Calculated properties

cubic TiS$_2$, (0 0 1) slab, 4.8 Å film by PET-OMat-S+D3(BJ) (machine-learned potential) → surface energy per unit area 0.67 J/m^2
thallium lead iodide (TlPbI$_3$) in #63, (1 1 0) slab, 8.7 Å film by r2SCAN → ionization energy 6.20 eV